DFT results

When the gas-phase dipolar dissociation e⁻ + SbH → Sb⁺ + H⁻ + e⁻ is calculated with PBE0-D3(BJ)//ωB97X-D3(BJ) (remark: not checked against measurements; an atom's spin-orbit lowering may be too small), the thermochemical threshold at 0 K is 10.61 eV.

When strontium-site yttrium (Y_{Sr}) in tausonite (SrTiO₃) (with the pure elements as reservoirs) is calculated with r²SCAN with HSE06 band edges (remark: not checked against measurements), the formation energy ΔEf with the Fermi level at the center of the bandgap is -1.95 eV and the thermodynamically stable charge state at EF = E_VBM + Eg/2 is 1 e.

When an oxygen-site vacancy adjacent to hafnium-site magnesium (V_{O}–Mg_{Hf}) in monoclinic HfO₂ (charge +1, spin 1/2, on the O site with 3 Hf at a mean 2.08 Å, about C1 symmetry, nucleus: O with 1 Mg at 2.18 Å and 2 Hf at 2.18 to 2.28 Å, with the most spin) is calculated with r²SCAN on HSE06 geometries (remark: this charge is never the stable one; in a test radical the isotropic part was over 25% off the all-electron value), the ¹⁷O Fermi contact term is -88.8 MHz and the anisotropic ¹⁷O hyperfine coupling constant b (A∥ = a + 2b) is -113 MHz.

We ran PBEsol ΔSCF on r²SCAN+rVV10 geometries on a Cl atom (bonded to Si of the surface; one of 2 alike) of reacted WOCl4 (split into Cl2OW (on Si) and 2 × Cl (on Si)) on bare Si(100) in the p(2×2) buckled-dimer reconstruction (coverage 0.85 per nm²) (remark: not checked against measurements; other products may be lower) and found that its Cl 2p3/2 binding energy shift relative to Cl bonded to W in gas-phase WOCl₄ is -2.03 eV.

When I migration by the interstitial mechanism in Ir in Fm-3m (on the way I takes a site of Ir and pushes that atom out, under 1 bar of I2, as if the solution stayed dilute and no compound formed) is calculated with PBEsol + harmonic transition-state theory on rescaled r²SCAN geometries and vibrations (remark: not checked against measurements; the small cell strains the interstitial, raising its energy; the small cell strains the saddle, raising its energy), the log₁₀ of the permeability Φ (atoms m⁻¹ s⁻¹) at 100 °C is -177.2, the log₁₀ of the permeability Φ (atoms m⁻¹ s⁻¹) at 400 °C is -90.4 and the log₁₀ of the permeability Φ (atoms m⁻¹ s⁻¹) at 800 °C is -50.2.

When an O atom (bonded to 2 Ga and 1 Zn; 3.34 Å from the defect) at an O vacancy (charge 0; the missing O was bonded to 1 Ga and 3 Zn; nearest metals Zn at 1.7 Å, Ga at 1.8 Å, Zn at 2.2 Å, Zn at 3.3 Å and Zn at 3.5 Å) in InGaZnO₄ (amorphous, low density, 5.53 g/cm³) is calculated with HSE06 on r²SCAN geometries (remark: such values missed their lab check; a learned potential made the glass), the electric quadrupole coupling constant C_Q of the O-17 nucleus is 5.71 MHz.

We ran detailed balance with unit sticking on r²SCAN+rVV10//rev-vdW-DF2 on O2 adsorbed on N/Ti-terminated TiN(100) (remark: the same calculation in rev-vdW-DF2 missed its lab check on binding energies) and found that its log10(kd/s⁻¹) for desorption at 200 °C is -16.6, its log10(kd/s⁻¹) for desorption at 300 °C is -10.8 and its log10(kd/s⁻¹) for desorption at 400 °C is -6.7.

When electron-attachment-induced CO loss from gas-phase Mo(CO)₂(NH₃) giving Mo(CO)(NH₃)⁻ is calculated with CCSD(T)//ωB97X-D3(BJ) (remark: not checked against measurements; some of this molecule's thresholds have a large triples correction; a ground state's spin is unsure), the thermochemical threshold at 0 K is 1.26 eV.